* one chlorine atom introduced into the amorphous TaN structure, mean over cells, most stable site half filled in equilibrium with ideal Cl2 gas: r2SCAN meta-GGA (remark: not checked against measurements; a most stable site has a host atom moved to another place, and a lower one may have been missed; the glass itself settled at a site, which makes this unsure; a learned potential made the glass) log10 gas pressure (bar, 25 °C) -14.3, log10 gas pressure (bar, 100 °C) -9.5, log10 gas pressure (bar, 400 °C) -1.1
* one hydrogen atom introduced into the amorphous Ti35Al15N50 structure, mean over cells, most stable site half filled in equilibrium with ideal H2 gas: r2SCAN meta-GGA (remark: not checked against measurements; a learned potential made the glass) log10 gas pressure (bar, 25 °C) -14.7, log10 gas pressure (bar, 100 °C) -10.4, log10 gas pressure (bar, 400 °C) -2.6
* one fluorine atom introduced into the amorphous TaN structure, mean over cells, most stable site half filled in equilibrium with ideal F2 gas: PBEsol on rescaled r2SCAN geometries (remark: not checked against measurements; a learned potential made the glass) log10 gas pressure (bar, 25 °C) -115.4, log10 gas pressure (bar, 100 °C) -90.4, log10 gas pressure (bar, 400 °C) -46.4
* one nitrogen atom introduced into the amorphous Ru50Ta50 structure, mean over cells, most stable site half filled in equilibrium with ideal N2 gas: r2SCAN meta-GGA (remark: not checked against measurements; a learned potential made the glass) log10 gas pressure (bar, 25 °C) -59.4, log10 gas pressure (bar, 100 °C) -45.6, log10 gas pressure (bar, 400 °C) -21.3
* an extra N atom in amorphous Ta2N, mean over cells, most stable site half filled in equilibrium with ideal N2 gas: PBEsol on rescaled r2SCAN geometries (remark: not checked against measurements; a learned potential made the glass) log10 gas pressure (bar, 25 °C) -75.0, log10 gas pressure (bar, 100 °C) -58.1, log10 gas pressure (bar, 400 °C) -28.1
* one oxygen atom introduced into the amorphous Ta50Si20N30 structure, mean over cells, most stable site half filled in equilibrium with ideal triplet O2 gas: RPBE on rescaled r2SCAN geometries (remark: not checked against measurements; the glass itself settled at a site, which makes this unsure; a learned potential made the glass) log10 gas pressure (bar, 25 °C) -83.6, log10 gas pressure (bar, 100 °C) -64.9, log10 gas pressure (bar, 400 °C) -31.9
* one oxygen atom introduced into the amorphous WSi2 structure, mean over cells, most stable site half filled in equilibrium with ideal triplet O2 gas: PBEsol on rescaled r2SCAN geometries (remark: not checked against measurements; the glass itself settled at a site, which makes this unsure; a learned potential made the glass) log10 gas pressure (bar, 25 °C) -86.7, log10 gas pressure (bar, 100 °C) -67.4, log10 gas pressure (bar, 400 °C) -33.2
* an extra N atom in amorphous TiSi, mean over cells, most stable site half filled in equilibrium with ideal N2 gas: PBEsol on rescaled r2SCAN geometries (remark: not checked against measurements; a site's energy may be too low, if the glass itself settled; a learned potential made the glass) log10 gas pressure (bar, 25 °C) -72.0, log10 gas pressure (bar, 100 °C) -55.7, log10 gas pressure (bar, 400 °C) -26.9
* an extra F atom in amorphous Ti37Al27C36, mean over cells, most stable site half filled in equilibrium with ideal F2 gas: r2SCAN meta-GGA (remark: not checked against measurements; a cell of the glass isn't fully settled; the glass itself settled at a site, which makes this unsure; a site's energy may be too low, if the glass itself settled; a most stable site has a host atom moved to another place, and a lower one may have been missed; a learned potential made the glass) log10 gas pressure (bar, 25 °C) -129.1, log10 gas pressure (bar, 100 °C) -101.4, log10 gas pressure (bar, 400 °C) -52.5
* one hydrogen atom introduced into the amorphous Ru50Ta50 structure, mean over cells, most stable site half filled in equilibrium with ideal H2 gas: PBEsol on rescaled r2SCAN geometries (remark: the same calculation in r2SCAN missed its lab check on diffusion barriers; a learned potential made the glass) log10 gas pressure (bar, 25 °C) -7.2, log10 gas pressure (bar, 100 °C) -4.4, log10 gas pressure (bar, 400 °C) 0.8
* one oxygen atom introduced into the amorphous Ru72B28 structure, mean over cells, most stable site half filled in equilibrium with ideal triplet O2 gas: RPBE on rescaled r2SCAN geometries (remark: not checked against measurements; a learned potential made the glass) log10 gas pressure (bar, 25 °C) 3.8, log10 gas pressure (bar, 100 °C) 5.0, log10 gas pressure (bar, 400 °C) 7.0
* one chlorine atom introduced into the amorphous Ta4N5 structure, mean over cells, most stable site half filled in equilibrium with ideal Cl2 gas: r2SCAN meta-GGA (remark: not checked against measurements; a most stable site has a host atom moved to another place, and a lower one may have been missed; the glass itself settled at a site, which makes this unsure; a learned potential made the glass) log10 gas pressure (bar, 25 °C) -13.7, log10 gas pressure (bar, 100 °C) -9.0, log10 gas pressure (bar, 400 °C) -0.8
* one hydrogen atom introduced into the amorphous TaN structure, mean over cells, most stable site half filled in equilibrium with ideal H2 gas: r2SCAN meta-GGA (remark: not checked against measurements; a learned potential made the glass) log10 gas pressure (bar, 25 °C) -4.5, log10 gas pressure (bar, 100 °C) -2.2, log10 gas pressure (bar, 400 °C) 1.9
* one nitrogen atom introduced into the amorphous WN structure, mean over cells, most stable site half filled in equilibrium with ideal N2 gas: r2SCAN meta-GGA (remark: not checked against measurements; a cell of the glass isn't fully settled; a learned potential made the glass) log10 gas pressure (bar, 25 °C) -10.6, log10 gas pressure (bar, 100 °C) -6.6, log10 gas pressure (bar, 400 °C) 0.4
* an extra O atom in amorphous Ir45Ta55, mean over cells, most stable site half filled in equilibrium with ideal triplet O2 gas: PBEsol on rescaled r2SCAN geometries (remark: not checked against measurements; a site's energy may be too low, if the glass itself settled; a learned potential made the glass) log10 gas pressure (bar, 25 °C) -109.6, log10 gas pressure (bar, 100 °C) -85.6, log10 gas pressure (bar, 400 °C) -43.3
* an extra H atom in amorphous Mo2C, mean over cells, most stable site half filled in equilibrium with ideal H2 gas: RPBE on rescaled r2SCAN geometries (remark: not checked against measurements; a learned potential made the glass) log10 gas pressure (bar, 25 °C) 7.9, log10 gas pressure (bar, 100 °C) 7.6, log10 gas pressure (bar, 400 °C) 7.3
* one nitrogen atom introduced into the amorphous Ti42Si8N50 structure, mean over cells, most stable site half filled in equilibrium with ideal N2 gas: PBEsol on rescaled r2SCAN geometries (remark: not checked against measurements; the glass itself settled at a site, which makes this unsure; a most stable site has a host atom moved to another place, and a lower one may have been missed; a learned potential made the glass) log10 gas pressure (bar, 25 °C) -66.2, log10 gas pressure (bar, 100 °C) -51.1, log10 gas pressure (bar, 400 °C) -24.4
* an extra H atom in amorphous Ti42Si8N50, mean over cells, most stable site half filled in equilibrium with ideal H2 gas: r2SCAN meta-GGA (remark: not checked against measurements; the glass itself settled at a site, which makes this unsure; a learned potential made the glass) log10 gas pressure (bar, 25 °C) -14.8, log10 gas pressure (bar, 100 °C) -10.5, log10 gas pressure (bar, 400 °C) -2.7
* an extra F atom in amorphous TiN, mean over cells, most stable site half filled in equilibrium with ideal F2 gas: PBEsol on rescaled r2SCAN geometries (remark: not checked against measurements; a cell of the glass isn't fully settled; a most stable site has a host atom moved to another place, and a lower one may have been missed; a learned potential made the glass) log10 gas pressure (bar, 25 °C) -131.1, log10 gas pressure (bar, 100 °C) -103.0, log10 gas pressure (bar, 400 °C) -53.5
* one oxygen atom introduced into the amorphous W2C structure, mean over cells, most stable site half filled in equilibrium with ideal triplet O2 gas: RPBE on rescaled r2SCAN geometries (remark: not checked against measurements; a learned potential made the glass) log10 gas pressure (bar, 25 °C) -41.2, log10 gas pressure (bar, 100 °C) -30.9, log10 gas pressure (bar, 400 °C) -12.9
* one oxygen atom introduced into the amorphous Ti35Si22N43 structure, mean over cells, most stable site half filled in equilibrium with ideal triplet O2 gas: RPBE on rescaled r2SCAN geometries (remark: not checked against measurements; a site's energy may be too low, if the glass itself settled; a most stable site has a host atom moved to another place, and a lower one may have been missed; a learned potential made the glass) log10 gas pressure (bar, 25 °C) -108.4, log10 gas pressure (bar, 100 °C) -84.7, log10 gas pressure (bar, 400 °C) -42.7
* one oxygen atom introduced into the amorphous Ru50Ta50 structure, mean over cells, most stable site half filled in equilibrium with ideal triplet O2 gas: PBEsol on rescaled r2SCAN geometries (remark: not checked against measurements; a learned potential made the glass) log10 gas pressure (bar, 25 °C) -102.0, log10 gas pressure (bar, 100 °C) -79.6, log10 gas pressure (bar, 400 °C) -40.0
* one oxygen atom introduced into the amorphous W4N structure, mean over cells, most stable site half filled in equilibrium with ideal triplet O2 gas: r2SCAN meta-GGA (remark: not checked against measurements; the glass itself settled at a site, which makes this unsure; a most stable site has a host atom moved to another place, and a lower one may have been missed; a learned potential made the glass) log10 gas pressure (bar, 25 °C) -84.5, log10 gas pressure (bar, 100 °C) -65.6, log10 gas pressure (bar, 400 °C) -32.1
* an extra H atom in amorphous Cu50Zr50, mean over cells, most stable site half filled in equilibrium with ideal H2 gas: r2SCAN meta-GGA (remark: this method missed its lab check on diffusion barriers; a learned potential made the glass) log10 gas pressure (bar, 25 °C) -24.1, log10 gas pressure (bar, 100 °C) -17.9, log10 gas pressure (bar, 400 °C) -6.7
* an extra H atom in amorphous MoN, mean over cells, most stable site half filled in equilibrium with ideal H2 gas: PBEsol on rescaled r2SCAN geometries (remark: not checked against measurements; a learned potential made the glass) log10 gas pressure (bar, 25 °C) -6.7, log10 gas pressure (bar, 100 °C) -4.0, log10 gas pressure (bar, 400 °C) 0.9
* one chlorine atom introduced into the amorphous Ru50Ta50 structure, mean over cells, most stable site half filled in equilibrium with ideal Cl2 gas: r2SCAN meta-GGA (remark: not checked against measurements; a site's energy may be too low, if the glass itself settled; a learned potential made the glass) log10 gas pressure (bar, 25 °C) 35.1, log10 gas pressure (bar, 100 °C) 29.9, log10 gas pressure (bar, 400 °C) 20.6
* one fluorine atom introduced into the amorphous Ti35Si22N43 structure, mean over cells, most stable site half filled in equilibrium with ideal F2 gas: r2SCAN meta-GGA (remark: not checked against measurements; the glass itself settled at a site, which makes this unsure; a learned potential made the glass) log10 gas pressure (bar, 25 °C) -139.8, log10 gas pressure (bar, 100 °C) -110.1, log10 gas pressure (bar, 400 °C) -57.4
* an extra H atom in amorphous Ti60Ni40, mean over cells, most stable site half filled in equilibrium with ideal H2 gas: RPBE on rescaled r2SCAN geometries (remark: the same calculation in r2SCAN missed its lab check on diffusion barriers; a learned potential made the glass) log10 gas pressure (bar, 25 °C) -11.6, log10 gas pressure (bar, 100 °C) -7.9, log10 gas pressure (bar, 400 °C) -1.2
* an extra Cl atom in amorphous MoN, mean over cells, most stable site half filled in equilibrium with ideal Cl2 gas: RPBE on rescaled r2SCAN geometries (remark: not checked against measurements; a site's energy may be too low, if the glass itself settled; a most stable site has a host atom moved to another place, and a lower one may have been missed; the glass itself settled at a site, which makes this unsure; a learned potential made the glass) log10 gas pressure (bar, 25 °C) 6.2, log10 gas pressure (bar, 100 °C) 6.8, log10 gas pressure (bar, 400 °C) 7.8